Calculated properties

## hafnium-doped R3m InGaZnO4 with a dopant concentration of 1.4×10²¹ cm⁻³ (11.1% of the indium sites), crystal with Ga and Zn in separate layers, periodic array of neutral dopants, at the undoped r2SCAN lattice, site symmetry m, no spin-orbit coupling
TASK on r2SCAN geometries results
remark: the same calculation in HSE06 missed its lab check; another form is close in energy, and other methods may prefer it
Burstein–Moss shift ΔEBM (undoped host, rigid bands, same electron concentration): 1.265 eV
rigid-band electron optical effective mass of the undoped host at equal carrier density: 0.476 m0
unscreened Drude plasma frequency of the pure host with equivalent rigid-band electron doping: 1.99 eV

## bulk InP (F-43m) in which Cd substitutes for 6.25% of the In (N_Cd = 1.2×10²¹ cm⁻³), periodic array of neutral dopants, at the undoped r2SCAN+rVV10 lattice, no spin-orbit coupling
HSE06 on r2SCAN geometries results
remark: this method missed its lab check
blue shift of the absorption edge: 0.485 eV
hole Drude effective mass: 0.523 m0
Drude plasma frequency: 1.80 eV

## Ia-3 In2O3 with 9.5×10²⁰ Si atoms/cm³ occupying 3.12% of the In positions, periodic array of neutral dopants, site beside 6 O, at the undoped r2SCAN lattice, site symmetry -3, no spin-orbit coupling
LAK on r2SCAN geometries results
remark: the same calculation in HSE06 missed its lab check; another form is close in energy, and other methods may prefer it
Burstein–Moss shift ΔEBM (undoped host, rigid bands, same electron concentration): 1.184 eV
rigid-band electron optical effective mass of the undoped host at equal carrier density: 0.392 m0
unscreened Drude plasma frequency of the pure host with equivalent rigid-band electron doping: 1.83 eV

## GaAs (F-43m) with C on 6.25% of the As sites (1.4×10²¹ cm⁻³), periodic array of neutral dopants, at the undoped r2SCAN lattice, no spin-orbit coupling
HSE06 on r2SCAN geometries results
remark: this method missed its lab check
Burstein–Moss shift of the undoped host at the same hole concentration in the rigid-band approximation: 0.652 eV
rigid-band optical mass of the undoped host at the same hole density: 0.428 m0
unscreened free-carrier plasma energy from rigid emptying of the undoped host's valence bands to the same hole concentration: 2.10 eV

## bulk Ge (Fd-3m) containing In_Ge defects at a site fraction of 1.56% (6.8×10²⁰ cm⁻³), periodic array of neutral dopants, at the undoped r2SCAN lattice, no spin-orbit coupling, conduction band edge taken at L
TASK on r2SCAN geometries results
remark: the same calculation in HSE06 missed its lab check
absorption-edge blueshift for the pristine host with as many holes and a uniform compensating background: 0.678 eV
optical effective mass for the same hole doping modelled by a uniform neutralising background instead of dopants: 0.268 m0
unscreened plasmon energy of the undoped host at matched hole density in a homogeneous neutralizing background: 1.87 eV

## Ge (Fd-3m) with Al on 0.781% of the Ge sites (3.4×10²⁰ cm⁻³), periodic array of neutral dopants, at the undoped r2SCAN lattice, no spin-orbit coupling, conduction band edge taken at L
DFT (r2SCAN) results
remark: the same calculation in HSE06 missed its lab check
blue shift of the absorption edge: 0.405 eV
hole Drude effective mass: 0.270 m0
Drude plasma frequency: 1.32 eV

## bulk InAs (F-43m) in which Sn substitutes for 6.25% of the In (N_Sn = 1.1×10²¹ cm⁻³), periodic array of neutral dopants, at the undoped r2SCAN+rVV10 lattice, no spin-orbit coupling
LAK on r2SCAN geometries results
remark: the same calculation in HSE06 missed its lab check; the sampled k-points may miss some valleys
blue shift of the absorption edge of the undoped host at the same electron concentration in jellium: 1.411 eV
optical effective mass m*_opt of the dopant-free host with as many extra electrons and a uniform neutralizing background: 0.270 m0
unscreened ωp of the jellium-compensated pristine host at equal electron concentration: 2.38 eV

## ZnO:Lu (P63mc, [Lu] = 1.2×10²¹ cm⁻³, 2.78% of Zn sites), periodic array of neutral dopants, at the undoped r2SCAN lattice, no spin-orbit coupling
DFT (r2SCAN) results
remark: the same calculation in HSE06 missed its lab check
Burstein–Moss shift ΔEBM (undoped host, rigid bands, same electron concentration): 1.353 eV
rigid-band electron optical effective mass of the undoped host at equal carrier density: 0.470 m0
unscreened Drude plasma frequency of the pure host with equivalent rigid-band electron doping: 1.86 eV

## germanium-doped R3m InGaZnO4 with a dopant concentration of 3.1×10²¹ cm⁻³ (25% of the zinc sites), crystal with Ga and Zn in separate layers, periodic array of neutral dopants, at the undoped r2SCAN lattice, no spin-orbit coupling
DFT (r2SCAN) results
remark: the same calculation in HSE06 missed its lab check
Burstein–Moss shift ΔEBM (undoped host, rigid bands, same electron concentration): 2.686 eV
rigid-band electron optical effective mass of the undoped host at equal carrier density: 0.797 m0
unscreened Drude plasma frequency of the pure host with equivalent rigid-band electron doping: 3.26 eV

## GaN (space group P6_3mc) doped with 6.1×10²⁰ cm⁻³ of Ge replacing 1.39% of the Ga atoms, periodic array of neutral dopants, at the undoped r2SCAN lattice, no spin-orbit coupling
LAK on r2SCAN geometries results
remark: the same calculation in HSE06 missed its lab check
Burstein–Moss shift ΔEBM (undoped host, rigid bands, same electron concentration): 1.049 eV
rigid-band electron optical effective mass of the undoped host at equal carrier density: 0.373 m0
unscreened Drude plasma frequency of the pure host with equivalent rigid-band electron doping: 1.50 eV

## Ia-3 In2O3 with 9.5×10²⁰ Ge atoms/cm³ occupying 3.12% of the In positions, periodic array of neutral dopants, site beside 6 O, at the undoped r2SCAN lattice, site symmetry -3, no spin-orbit coupling
TASK on r2SCAN geometries results
remark: the same calculation in HSE06 missed its lab check; another form is close in energy, and other methods may prefer it
Burstein–Moss shift ΔEBM (undoped host, rigid bands, same electron concentration): 1.128 eV
rigid-band electron optical effective mass of the undoped host at equal carrier density: 0.397 m0
unscreened Drude plasma frequency of the pure host with equivalent rigid-band electron doping: 1.82 eV

## germanium-doped R3m InGaZnO4 with a dopant concentration of 1.4×10²¹ cm⁻³ (11.1% of the indium sites), crystal with Ga and Zn in separate layers, periodic array of neutral dopants, at the undoped r2SCAN lattice, no spin-orbit coupling
LAK on r2SCAN geometries results
remark: the same calculation in HSE06 missed its lab check
Burstein–Moss shift ΔEBM (undoped host, rigid bands, same electron concentration): 1.323 eV
rigid-band electron optical effective mass of the undoped host at equal carrier density: 0.466 m0
unscreened Drude plasma frequency of the pure host with equivalent rigid-band electron doping: 2.01 eV

## Te-doped InP (F-43m, 7.3×10²⁰ cm⁻³, 3.7% of P sites substituted), periodic array of neutral dopants, at the undoped r2SCAN+rVV10 lattice, no spin-orbit coupling
DFT (r2SCAN) results
remark: the same calculation in HSE06 missed its lab check; the sampled k-points may miss some valleys
blue shift of the absorption edge of the undoped host at the same electron concentration in jellium: 1.021 eV
optical effective mass m*_opt of the dopant-free host with as many extra electrons and a uniform neutralizing background: 0.276 m0
unscreened ωp of the jellium-compensated pristine host at equal electron concentration: 1.91 eV

## Sb-substituted SnO2 (P42/mnm, 2.08% of the Sn sublattice, dopant concentration 5.7×10²⁰ cm⁻³), periodic array of neutral dopants, at the undoped r2SCAN lattice, no spin-orbit coupling
LAK on r2SCAN geometries results
remark: the same calculation in HSE06 missed its lab check
Burstein–Moss shift ΔEBM (undoped host, rigid bands, same electron concentration): 0.990 eV
rigid-band electron optical effective mass of the undoped host at equal carrier density: 0.350 m0
unscreened Drude plasma frequency of the pure host with equivalent rigid-band electron doping: 1.50 eV

## Sn-doped GaAs (F-43m, 6.9×10²⁰ cm⁻³, 3.12% of Ga sites substituted), periodic array of neutral dopants, at the undoped r2SCAN lattice, no spin-orbit coupling
TASK on r2SCAN geometries results
remark: the same calculation in HSE06 missed its lab check; the sampled k-points may miss some valleys
blue shift of the absorption edge of the undoped host at the same electron concentration in jellium: 0.710 eV
optical effective mass m*_opt of the dopant-free host with as many extra electrons and a uniform neutralizing background: 0.208 m0
unscreened ωp of the jellium-compensated pristine host at equal electron concentration: 2.13 eV

## Ta-substituted SnO2 (P42/mnm, 2.08% of the Sn sublattice, dopant concentration 5.7×10²⁰ cm⁻³), periodic array of neutral dopants, at the undoped r2SCAN lattice, no spin-orbit coupling
DFT (r2SCAN) results
remark: the same calculation in HSE06 missed its lab check
Burstein–Moss shift ΔEBM (undoped host, rigid bands, same electron concentration): 1.027 eV
rigid-band electron optical effective mass of the undoped host at equal carrier density: 0.344 m0
unscreened Drude plasma frequency of the pure host with equivalent rigid-band electron doping: 1.52 eV

## InAs (F-43m) with Sn on 3.12% of the In sites (5.6×10²⁰ cm⁻³), periodic array of neutral dopants, at the undoped r2SCAN+rVV10 lattice, no spin-orbit coupling
HSE06 on r2SCAN geometries results
remark: this method missed its lab check; the sampled k-points may miss some valleys
blue shift of the absorption edge of the undoped host at the same electron concentration in jellium: 1.449 eV
optical effective mass m*_opt of the dopant-free host with as many extra electrons and a uniform neutralizing background: 0.228 m0
unscreened ωp of the jellium-compensated pristine host at equal electron concentration: 1.83 eV

## tungsten-doped R3m InGaZnO4 with a dopant concentration of 3.1×10²¹ cm⁻³ (25% of the indium sites), crystal with Ga and Zn in separate layers, periodic array of neutral dopants, at the undoped r2SCAN lattice, no spin-orbit coupling
LAK on r2SCAN geometries results
remark: the same calculation in HSE06 missed its lab check; dopant states pin the Fermi level, so the carrier count is an estimate
Burstein–Moss shift ΔEBM (undoped host, rigid bands, same electron concentration): 0.684 eV
rigid-band electron optical effective mass of the undoped host at equal carrier density: 0.345 m0
unscreened Drude plasma frequency of the pure host with equivalent rigid-band electron doping: 1.26 eV

## Be-doped InAs (F-43m, 2.8×10²⁰ cm⁻³, 1.56% of In sites substituted), periodic array of neutral dopants, at the undoped r2SCAN+rVV10 lattice, no spin-orbit coupling
TASK on r2SCAN geometries results
remark: the same calculation in HSE06 missed its lab check
blue shift of the absorption edge: 0.257 eV
hole Drude effective mass: 0.459 m0
Drude plasma frequency: 0.913 eV

## InAs (F-43m) with Ge on 6.25% of the In sites (1.1×10²¹ cm⁻³), periodic array of neutral dopants, at the undoped r2SCAN+rVV10 lattice, no spin-orbit coupling
DFT (r2SCAN) results
remark: the same calculation in HSE06 missed its lab check
Burstein–Moss shift ΔEBM (undoped host, rigid bands, same electron concentration): 1.569 eV
rigid-band electron optical effective mass of the undoped host at equal carrier density: 0.256 m0
unscreened Drude plasma frequency of the pure host with equivalent rigid-band electron doping: 2.45 eV

## bulk Ge (Fd-3m) containing Al_Ge defects at a site fraction of 0.463% (2.0×10²⁰ cm⁻³), periodic array of neutral dopants, at the undoped r2SCAN lattice, no spin-orbit coupling, conduction band edge taken at L
DFT (r2SCAN) results
remark: the same calculation in HSE06 missed its lab check
absorption-edge blueshift for the pristine host with as many holes and a uniform compensating background: 0.348 eV
optical effective mass for the same hole doping modelled by a uniform neutralising background instead of dopants: 0.260 m0
unscreened plasmon energy of the undoped host at matched hole density in a homogeneous neutralizing background: 1.04 eV

## C-doped GaAs (F-43m, 8.1×10²⁰ cm⁻³, 3.7% of As sites substituted), periodic array of neutral dopants, at the undoped r2SCAN lattice, no spin-orbit coupling
LAK on r2SCAN geometries results
remark: the same calculation in HSE06 missed its lab check
blue shift of the absorption edge: 0.144 eV
hole Drude effective mass: 0.444 m0
Drude plasma frequency: 1.59 eV

## zirconium-doped R3m InGaZnO4 with a dopant concentration of 1.4×10²¹ cm⁻³ (11.1% of the indium sites), crystal with Ga and Zn in separate layers, periodic array of neutral dopants, at the undoped r2SCAN lattice, no spin-orbit coupling
HSE06 on r2SCAN geometries results
remark: this method missed its lab check
Burstein–Moss shift ΔEBM (undoped host, rigid bands, same electron concentration): 1.341 eV
rigid-band electron optical effective mass of the undoped host at equal carrier density: 0.455 m0
unscreened Drude plasma frequency of the pure host with equivalent rigid-band electron doping: 2.03 eV

## Si-doped GaAs (F-43m, 6.9×10²⁰ cm⁻³, 3.12% of As sites substituted), periodic array of neutral dopants, at the undoped r2SCAN lattice, no spin-orbit coupling
HSE06 on r2SCAN geometries results
remark: this method missed its lab check
Burstein–Moss shift of the undoped host at the same hole concentration in the rigid-band approximation: 0.437 eV
rigid-band optical mass of the undoped host at the same hole density: 0.403 m0
unscreened free-carrier plasma energy from rigid emptying of the undoped host's valence bands to the same hole concentration: 1.53 eV